{"compound": "MnIr3", "space_group": "Pm-3m", "system": "neutral Mn-on-Ir antisite, 32-atom cell, Ir-rich", "method": "PET-OMat-S (machine-learned potential)", "ΔE_f [eV]": 0.8}
{"compound": "Mg2Cd3Zn3O8", "space_group": "No. 6", "system": "neutral Zn-on-Mg antisite (site 1 of 2), 32-atom host supercell, chemical potentials taken from the elemental phases", "method": "optB88-vdW", "remark": "doubtful: it includes the strain energy of another functional's geometry", "ΔE_f [eV]": 2.7}
{"compound": "MnCoAl2", "space_group": "No. 225", "system": "neutral Co vacancy, 32-atom host supercell, chemical potentials taken from the elemental phases", "method": "r²SCAN", "ΔE_f [eV]": 1.9}
{"compound": "Sr4RuGaO8", "space_group": "Cmmm", "system": "neutral Sr vacancy (site 2 of 2), 28-atom cell, from the pure elements", "method": "HSE06", "remark": "not the ground state; doubtful: it includes the strain energy of another functional's geometry", "ΔE_f [eV]": 8.8}
{"compound": "BSiPN4", "space_group": "No. 146", "system": "neutral P vacancy, 49-atom host supercell, chemical potentials taken from the elemental phases", "method": "PBEsol", "ΔE_f [eV]": 7.8}
{"compound": "CaPdPtGe2", "space_group": "No. 119", "system": "neutral Ca vacancy, 25-atom host supercell, chemical potentials taken from the elemental phases", "method": "HSE06", "remark": "doubtful: it includes the strain energy of another functional's geometry", "ΔE_f [eV]": 3.3}
{"compound": "Sn3GeSi10", "space_group": "No. 8", "system": "neutral H at an interstitial site, 42-atom host supercell, chemical potentials taken from the elemental phases", "method": "LDA", "remark": "doubtful: it includes the strain energy of another functional's geometry", "ΔE_f [eV]": 0.6}
{"compound": "LaGa3", "space_group": "No. 194", "system": "neutral La vacancy, gallium-rich, 24 atoms/cell", "method": "PET-MAD-S 1.6 (machine-learned potential)", "ΔE_f [eV]": 1.4}
{"compound": "Ga5Al2P7", "space_group": "R3m", "system": "neutral Li interstitial, 42-atom cell, from the pure elements", "method": "LDA", "remark": "doubtful: it includes the strain energy of another functional's geometry", "ΔE_f [eV]": 0.4}
{"compound": "Fe3PtNi4", "space_group": "No. 47", "system": "neutral Fe vacancy (site 3 of 3), 32-atom host supercell, chemical potentials taken from the elemental phases", "method": "r²SCAN", "ΔE_f [eV]": 1.7}
{"compound": "Mg3ZnO4", "space_group": "No. 15", "system": "neutral O vacancy (next to 4 Mg and 2 Zn), 32-atom host supercell, chemical potentials taken from the elemental phases", "method": "HSE06", "remark": "doubtful: it includes the strain energy of another functional's geometry", "ΔE_f [eV]": 5.7}
{"compound": "Ta4MoCr", "space_group": "No. 123", "system": "neutral Mo vacancy, 24-atom host supercell, chemical potentials taken from the elemental phases", "method": "PBEsol", "ΔE_f [eV]": 2.9}
{"compound": "Hf7TaC6N2", "space_group": "No. 8", "system": "neutral C vacancy (site 4 of 6), 48-atom host supercell, chemical potentials taken from the elemental phases", "method": "r²SCAN", "ΔE_f [eV]": 1.0}
{"compound": "PtSeTe", "space_group": "No. 11", "system": "neutral Pt-on-Te antisite, 24-atom host supercell, chemical potentials taken from the elemental phases", "method": "PET-OMat-S (machine-learned potential)", "ΔE_f [eV]": 1.5}
{"compound": "In6P5Sb", "space_group": "No. 156", "system": "neutral P vacancy (site 3 of 5), 36-atom host supercell, chemical potentials taken from the elemental phases", "method": "PBEsol", "ΔE_f [eV]": 2.0}
{"compound": "MgCd2Zn3Se6", "space_group": "No. 156", "system": "neutral Se vacancy (site 2 of 6), 36-atom host supercell, chemical potentials taken from the elemental phases", "method": "MACE-MPA-0 (machine-learned potential)", "ΔE_f [eV]": 2.5}
{"compound": "MgCd2S2Se", "space_group": "No. 8", "system": "neutral S vacancy (site 4 of 4), 36-atom host supercell, chemical potentials taken from the elemental phases", "method": "PBEsol", "ΔE_f [eV]": 3.1}
{"compound": "Ti4NiAgAl6", "space_group": "Imm2", "system": "neutral Ni-on-Al antisite (site 4 of 6), 24-atom cell, from the pure elements", "method": "LDA", "remark": "doubtful: it includes the strain energy of another functional's geometry", "ΔE_f [eV]": 0.5}
{"compound": "NbNiCuAl", "space_group": "No. 216", "system": "neutral Ni vacancy, 32-atom host supercell, chemical potentials taken from the elemental phases", "method": "HSE06", "remark": "doubtful: it includes the strain energy of another functional's geometry", "ΔE_f [eV]": 1.8}
{"compound": "PbTi2SnO6", "space_group": "No. 38", "system": "neutral H at an interstitial site, 30-atom host supercell, chemical potentials taken from the elemental phases", "method": "AM05", "remark": "doubtful: it includes the strain energy of another functional's geometry", "ΔE_f [eV]": 1.1}
{"compound": "calcium digermanide (CaGe2)", "space_group": "No. 164", "system": "neutral Ge vacancy (site 3 of 4), germanium-rich, 36 atoms/cell", "method": "PET-OMAD-S (machine-learned potential)", "ΔE_f [eV]": 2.2}
{"compound": "Ca3Pt2Ge3", "space_group": "P21/m", "system": "neutral Ge vacancy (9-fold site), 32-atom cell, from the pure elements", "method": "r2SCAN+SOC", "remark": "doubtful: it includes the strain energy of another functional's geometry", "ΔE_f [eV]": 1.9}
{"compound": "KIn2ClBr2", "space_group": "No. 139", "system": "neutral K vacancy, 30-atom host supercell, chemical potentials taken from the elemental phases", "method": "HSE06", "remark": "doubtful: it includes the strain energy of another functional's geometry", "ΔE_f [eV]": 3.3}
{"compound": "Ga2PBi", "space_group": "No. 122", "system": "neutral Bi vacancy, 32-atom host supercell, chemical potentials taken from the elemental phases", "method": "r²SCAN", "ΔE_f [eV]": 2.6}